{"compound": "β-RbCrCl3", "space_group": "C2/m", "method": "DFT-PBE", "mass density [g/cm³]": 2.88, "formation energy ΔE_cp relative to the most competing phases [meV/atom]": 63, "E_coh per atom [eV/atom]": 3.25}